compound; symmetry; system; theory; remark; defect formation energy [eV]
cubic SrF2; Fm-3m; neutral Sr vacancy, 24-atom cell, F-rich; LDA; doubtful: it includes the strain energy of another functional's geometry; 2.17
Al2In2AsSb3; Pmm2; As_Sb× (site 1 of 2), 32-atom supercell, elemental reference states; MACE-MPA-0 (machine-learned potential); -; -0.32
TaTiBa2O6; P4/mmm; V_O× (next to 1 Ta and 1 Ti), 30-atom supercell, elemental reference states; SevenNet-l3i5 (machine-learned potential); -; 6.22
ZnTl2GeSe4; I-42m; V_Zn×, 32-atom supercell, elemental reference states; MACE-MPA-0 (machine-learned potential); -; 2.08
HfGeTe4; Cmc2_1; Ge_i×, 36-atom supercell, elemental reference states; GGA-PBE; doubtful: it includes the strain energy of another functional's geometry; 2.51
ordered In0.5Ga0.5N; P3m1; V_In× (site 1 of 2), +2.4% biaxial epitaxial strain on (0001) (ordered-phase indexing), 32-atom simulation cell, elemental phases as reference; GGA-PBE; doubtful: it includes the strain energy of another functional's geometry; 5.70
2H-molybdenum disulfide; P6_3/mmc; V_S×, sulfur-rich, 24 atoms/cell; LDA; doubtful: it includes the strain energy of another functional's geometry; 3.42
Ta3NbSi4C8; I-4m2; neutral Ta vacancy (site 2 of 2), 32-atom cell, from the pure elements; WC; doubtful: it includes the strain energy of another functional's geometry; 3.34
Mn2BiSbO6; R3; V_Mn× (site 1 of 2), 30-atom supercell, elemental reference states; GGA-PBEsol; doubtful; 2.39
MgGeTi2O6; R3; V_Ge×, 40-atom supercell, elemental reference states; GGA-PBEsol; -; -0.53
GeSi2; Imm2; H_i×, silicon-rich, 30 atoms/cell; GGA-PBE; doubtful: it includes the strain energy of another functional's geometry; 1.59
Zn4Si3GeN8; P1; V_N× (site 2 of 8), 32-atom supercell, elemental reference states; LDA; doubtful: it includes the strain energy of another functional's geometry; 5.01
TiCdPAs; R3m; As_P×, +1% biaxial epitaxial strain on (0001) (ordered-phase indexing), 32-atom simulation cell, elemental phases as reference; GGA-PBEsol; -; 0.16
HfZrBa2O6; P4/mmm; V_O× (next to 2 Hf), 30-atom supercell, elemental reference states; GGA-PBE; doubtful: it includes the strain energy of another functional's geometry; 6.77
AlInO3; R32; V_In×, 40-atom supercell, elemental reference states; GGA-PBEsol; -; 7.35
SnGe2SiO8; Imm2; neutral Ge vacancy (site 2 of 2), 36-atom cell, from the pure elements; r²SCAN; -; 11.59
V; Im-3m; neutral H interstitial, 32-atom cell, from the pure elements; LAK; doubtful: it includes the strain energy of another functional's geometry; -0.32
In5PAs3Sb; Cm; V_As× (site 2 of 3), 30-atom supercell, elemental reference states; r²SCAN; doubtful; 2.71
β-tin silicon; I4_1/amd; N_i×, 32-atom supercell, elemental reference states; PET-OMAD-S (machine-learned potential); -; 0.09
L11 PtCu; R-3m; neutral Pt vacancy, 32-atom cell, Pt-rich; GGA-PBE; -; 1.80
ordered SnS1.25Se0.75; Cm; V_Se× (site 2 of 3), 24-atom supercell, elemental reference states; GGA-PBEsol; -; 1.26
NiCo3Si8; Cmmm; V_Si× (next to 2 Co and 2 Ni), 24-atom supercell, elemental reference states; GGA-PBE; doubtful: it includes the strain energy of another functional's geometry; 2.16
PtSnSSe3; P3m1; Li_i×, 24-atom supercell, elemental reference states; PBE+D3(BJ); -; -1.46
Al3GaSc2N6; Cm; V_N× (next to 1 Al, 1 Ga and 2 Sc), 36-atom supercell, elemental reference states; GGA-PBE; doubtful: it includes the strain energy of another functional's geometry; 3.31